transition-state theory on r²SCAN+rVV10 gives the reaction [C5H15NSi]* + HfCl4 → [C5H15NSi]·HfCl4 at a full inhibitor layer of (dimethylamino)trimethylsilane (bound by SiMe3(NMe2) → SiMe3(NMe2)*; 0.9 per nm²) on amorphous Al2O3 with 7.2 × 10¹⁴ F atoms/cm² (10 Pa gas pressure, 1.11 nm² cell) (remark: not checked against measurements; one patch of a glass that a learned potential made; the slab has a lower form; with estimated vibrations) a log10 of the site-normalised net rate (s⁻¹) at 150 °C, parallel reactions not considered of -18.1, a log10 of the site-normalised net rate (s⁻¹) at 250 °C, parallel reactions not considered of -12.7 and a log10 of the site-normalised net rate (s⁻¹) at 350 °C, parallel reactions not considered of -10.6.
transition-state theory on optB88-vdW//r²SCAN+rVV10 gives MoO2Cl2 adsorbed on a full inhibitor layer of acetic acid (bound by AcOH → C2H3O2* + ½ H2; 5.2 per nm²) on bare cubic TaN(100), distorted (simulation cell cross-section 1.54 nm²) (remark: not checked against measurements; the adsorbed precursor is ionized, so this holds only at about one per cell; the ideal slab's distortion is peculiar to this cell; with estimated vibrations) an Arrhenius E_a for molecular desorption at 400 °C of 0.89 eV, a log10 of the rate coefficient for molecular desorption in s⁻¹ at 250 °C of 7.8, a log10 of the rate coefficient for molecular desorption in s⁻¹ at 400 °C of 9.8 and a log10 of the rate coefficient for molecular desorption in s⁻¹ at 550 °C of 11.0.
r²SCAN+rVV10 predicts that isopropoxodimethylaluminium adsorbed on a full inhibitor layer of aniline (bound by aniline → C6H6N* + ½ H2; 2.7 per nm²), less one molecule per cell, on bare W(110) (1.48 nm² cell) (remark: not checked against measurements) has a molecular adsorption energy, E(surface + molecule) − E(surface) − E(molecule) of -2.18 eV.
r²SCAN+rVV10 gives the reaction O-H* + Hf(NO3)4 → O-Hf(NO3)3* + HNO3 at a full inhibitor layer of butanethiol (bound by BuSH + OH* → C4H9S* + H2O; 3.3 per nm²), less one molecule per cell, on a-HfO2 with a surface OH coverage of 6.7 per nm² (simulation cell cross-section 1.19 nm²) (remark: not checked against measurements; one patch of a glass that a learned potential made) a net reaction energy with reactants and products at infinite separation of -0.46 eV.